First-principles data

When Ca3Fe2O5F2 (I4/mmm) is calculated with MACE-MPA-0 (machine-learned potential), the elastic constant C44 is 4.83 GPa and the Poisson's ratio (Hill average) is 0.417.
We ran PET-OMat-S (machine-learned potential) on In4GdLa3 (P4/mmm, no. 123) and found that its elastic constant C44 is 35.91 GPa and its Poisson's ratio (Hill average) is 0.358.
When Ti2TaCr (P4/mmm) is calculated with MACE-MPA-0 (machine-learned potential), the elastic constant C44 is 36.54 GPa, the Poisson's ratio (Hill average) is 0.386, the longitudinal speed of sound in a polycrystal is 4.803 km/s, the transverse speed of sound in a polycrystal is 2.072 km/s and the elastic Debye temperature is 278.8 K.
When SiAs (R3m, no. 160) (on the lattice of SiP) is calculated with LDA, the elastic constant C44 is 24.67 GPa and the Poisson's ratio (Hill average) is 0.245.
When Al2Pd (Fm-3m, no. 225) is calculated with LDA, the elastic constant C44 is 42.88 GPa, the Poisson's ratio (Hill average) is 0.361, the longitudinal speed of sound in a polycrystal is 5.779 km/s, the transverse speed of sound in a polycrystal is 2.698 km/s and the elastic Debye temperature is 354.0 K.
We ran PET-OMAD-S (machine-learned potential) on Zn3Mg3S4Se2 (P3m1, no. 156) and found that its elastic constant C44 is 15.10 GPa, its Poisson's ratio (Hill average) is 0.348, its longitudinal speed of sound in a polycrystal is 4.968 km/s, its transverse speed of sound in a polycrystal is 2.399 km/s and its elastic Debye temperature is 286.7 K.
We ran PBEsol on CoHfLiGe (F-43m, no. 216) and found that its elastic constant C44 is 106.0 GPa, its Poisson's ratio (Hill average) is 0.250, its longitudinal speed of sound in a polycrystal is 5.175 km/s, its transverse speed of sound in a polycrystal is 2.988 km/s and its elastic Debye temperature is 418.9 K.
We ran SevenNet-0 (machine-learned potential) on CoMo8 (I4/mmm, no. 139) and found that its elastic constant C44 is 17.64 GPa, its Poisson's ratio (Hill average) is 0.453, its longitudinal speed of sound in a polycrystal is 5.313 km/s, its transverse speed of sound in a polycrystal is 1.554 km/s and its elastic Debye temperature is 212.0 K.